DFT results

| formula | space group | case | experiment | method | result |
|---|---|---|---|---|---|
| TiSbO2 | Pmc21 | - | - | r2SCAN+U+rVV10 | formation energy per atom -2.4 eV atom⁻¹ |
| Zr3RuO | Cmcm | (011) surface | - | DFT-r2SCAN | surface energy σ 1.9 J/m^2 |
| hexagonal Ti₂Mn₃Al | P6₃/mmc | double counting: fixed, bands: pbesol, kelvin: 600 | - | PBEsol+DMFT at 600 K with a fixed double counting, paramagnetic | paramagnetic DMFT band gap 0.0 eV; correlation-induced mass enhancement calculated with DMFT 1.90; Sommerfeld coefficient γ per formula unit from DMFT 25.2 mJ/(mol K²); largest dynamically screened local magnetic moment along a single axis in the paramagnetic phase (DMFT) 0.90 Bohr magnetons; maximum instantaneous local moment along a single axis (DMFT) 2.31 Bohr magnetons |
| FeMo3O6 | Pc | start: HSE06 | - | G₀W₀@HSE06 | G₀W₀(HSE06) fundamental gap 1.57 eV; minimum spin-conserving direct band gap (HSE06+G0W0) 1.61 eV; exchange splitting of the conduction band minimum from G0W0 on top of HSE06 1.09 eV; splitting between majority- and minority-spin valence band edges in HSE06-based G0W0 0.17 eV |
| tetragonal ZnMn₄O₅ | I4̄ | - | - | r2SCAN+U | energy lowering from the most stable collinear to a spiral spin structure 7.2 meV per magnetic atom; spin-spiral rotation angle per unit length 205 ° per nm; spin-spiral period length 2π/q 18 Å; deviation from collinearity of the nearest mutually rotated spins in the spin spiral 73 degrees |
| tetragonal V₂Cr₄Ga₃N₃ | I4mm | - | - | DFT-r2SCAN | ρ_calc 6.55 g/cm3; formation energy ΔE_cp relative to the most competing phases 117 meV per atom; cohesive energy 4.39 eV atom⁻¹; DOS(E_F) 0.45 per eV per atom |
| orthorhombic SrRu₂O₄ | Pnma | - | - | DFT-r2SCAN | atomic volume 12 Å^3/atom |
| cubic SrHfF₆ | Fm3̄m | - | - | derived from r2SCAN and from the RPA on formation and cohesion (on r2SCAN's orbitals) | random-phase approximation energy of formation relative to the DFT value 0.10 eV atom⁻¹ |
| orthorhombic W₃C₂ | Pnma | - | - | DFT-r2SCAN | ρ_calc 16.84 g/cm3; formation energy ΔE_cp relative to the most competing phases 265 meV per atom; cohesive energy 7.70 eV atom⁻¹; DOS(E_F) 0.38 per eV per atom |
| cubic Sn₄TeS₃ | Pm3̄m | - | - | r2SCAN+rVV10 | bulk elastic modulus 55 GPa |
| orthorhombic MnGaB | Cmcm | - | - | DFT-r2SCAN | maximum on-site magnetic moment 2.81 Bohr magnetons; μ_0M_s 0.00 T; absolute spin polarisation at the Fermi level 0.00 %; magnetic energy difference ΔE = E_other − E_FM (lowest-energy other order) -118 meV per magnetic atom |
| 1T-FeTe2 | P-3m1 | - | FeTe2 (Pnnm): cohesive energy = 3.02 eV per atom (atomization enthalpy at 298 K, from formation enthalpy); FeTe2 (frohbergite, Pnnm): density = 8.092 g/cm³ (298 K, X-ray cell volume) | r2SCAN+rVV10 | ρ_calc 7.01 g/cm3; formation energy ΔE_cp relative to the most competing phases 70 meV per atom; cohesive energy 3.34 eV atom⁻¹; DOS(E_F) 0.60 per eV per atom |
| triclinic Mn₃Si₆O₁₆ | P1 | - | - | r2SCAN+U+rVV10 | ρ_calc 3.15 g/cm3; formation energy ΔE_cp relative to the most competing phases 36 meV per atom |
| monoclinic YRuVO₆ | P2₁/c | - | - | DFT-r2SCAN | theoretical smallest direct band-gap energy E_g,dir 0.40 eV |
| CsAsTe | I-4 | - | - | r2SCAN+rVV10 | formation energy per atom -0.6 eV atom⁻¹ |
| monoclinic VPd₅ | C2/m | double counting: fixed, bands: pbesol, kelvin: 600 | - | PBEsol+DMFT at 600 K with a fixed double counting | relative DMFT spectral weight of the magnetic ions at the poorer gap edge (taken as 0 for no gap or a gap set by a wide band) 0.00 % |
| tetragonal Mn₄SiO₁₀ | P4̄2₁m | - | - | r2SCAN+U | modulus of rigidity (G) 141 GPa; Young's modulus of elasticity 357 GPa |
| triclinic ZnSi₂Bi₂ | P1 | - | - | r2SCAN+rVV10 | theoretical band gap E_g 0.0 eV |
| monoclinic MgCrC₂O₆ | C2/m | - | - | r2SCAN+U+rVV10 | ρ_calc 2.90 g/cm3; formation energy ΔE_cp relative to the most competing phases 107 meV per atom |
| LiMgZnAlTe4 | I-4 | - | - | r2SCAN+rVV10 | ρ_calc 4.37 g/cm3; formation energy ΔE_cp relative to the most competing phases 8 meV per atom; cohesive energy 3.16 eV atom⁻¹ |
| orthorhombic Ni₃BiN | Cmcm | - | - | r2SCAN+rVV10 | net magnetic moment μ 0.0 μB/atom |
| rhombohedral ScMoN₂ | R3̄m | - | - | DFT-r2SCAN | formation energy per atom -1.2 eV atom⁻¹ |
| ZrNO4 | P-1 | - | - | r2SCAN+rVV10 | ρ_calc 3.72 g/cm3; formation energy ΔE_cp relative to the most competing phases 56 meV per atom; cohesive energy 5.66 eV atom⁻¹ |
| orthorhombic Ti₂VO₆ | Ima2 | - | - | r2SCAN+U | net magnetic moment μ 0.1 μB/atom |
| triclinic AuGe₂BO₆ | P1̄ | - | - | DFT-r2SCAN | formation energy per atom -1.7 eV atom⁻¹ |
| monoclinic NiSn₂O₅ | Pm | - | - | r2SCAN+U+rVV10 | atomic volume 11 Å^3/atom |
| cubic Mn₂Ni₂SbTe | F4̄3m | - | - | DFT-r2SCAN | bulk elastic modulus 109 GPa |
| BaGaGe | P3m1 | - | - | DFT-r2SCAN | ρ_calc 5.56 g/cm3; cohesive energy 3.56 eV atom⁻¹; DOS(E_F) 0.431 per eV per atom |
| monoclinic CaFeVO₄ | P2₁/c | - | - | r2SCAN+U | bulk elastic modulus 181 GPa |
| monoclinic LaSbTe₃ | P2/c | - | - | r2SCAN+rVV10 | formation energy per atom -1.0 eV atom⁻¹ |
| orthorhombic Hg₃(SO₄)S₂ | Cmc2₁ | - | - | r2SCAN+rVV10 | theoretical band gap E_g 2.7 eV |
| Ta2MoN5 | Pma2 | - | - | DFT-r2SCAN | net magnetic moment μ 0.0 μB/atom |